Q: What does r2SCAN+SOC give for a neutral N interstitial in Hf6TiN7 (space group R-3) (28-atom cell, from the pure elements) (remark: doubtful: it includes the strain energy of another functional's geometry)?
A: The defect formation energy is 3.08 eV.

Task: estimate the PET-OMat-S (machine-learned potential) result for the neutral point defect V_As (site 7 of 8) in triclinic ordered In₀.₃₇₅Ga₀.₆₂₅As (space group P1, triclinic) (32-atom cell, μi = μi(pure element)).
Answer: defect formation energy 2.80 eV

Task: estimate the vdW-DF result for the neutral point defect V_Sb (site 2 of 2) in monoclinic Ga₇As₅Sb₂ (space group Cm, monoclinic) (42-atom cell, μi = μi(pure element)) (remark: doubtful: it includes the strain energy of another functional's geometry).
Answer: defect formation energy 0.81 eV

Task: estimate the r²SCAN result for a neutral V-on-In antisite (site 2 of 2) in VIn2AlO6 (space group R3) (40-atom cell, from the pure elements).
Answer: defect formation energy -1.78 eV

Task: estimate the r²SCAN result for the neutral point defect Liᵢ in monoclinic ordered GeS₀.₅Te₀.₅ (space group Cc, monoclinic) (32-atom cell, μi = μi(pure element)) (remark: doubtful: it includes the strain energy of another functional's geometry).
Answer: defect formation energy -0.14 eV

Q: What does LDA give for the neutral point defect Ptᵢ in trigonal Y₃PtAuAgIn₃ (space group P3, trigonal) (27-atom cell, μi = μi(pure element)) (remark: doubtful: it includes the strain energy of another functional's geometry)?
A: The defect formation energy is 0.49 eV.

Task: estimate the r²SCAN result for the neutral point defect Mgᵢ in tetragonal Mg-Y-Ni compound MgY₂Ni (space group P4/mmm, tetragonal) (32-atom cell, μi = μi(pure element)).
Answer: defect formation energy 1.04 eV

Task: estimate the r²SCAN result for the neutral point defect V_Si (site 6 of 13) in monoclinic Ge₂Si₁₃C (space group Cm, monoclinic) (32-atom cell, μi = μi(pure element)) (remark: doubtful: it includes the strain energy of another functional's geometry).
Answer: defect formation energy 3.60 eV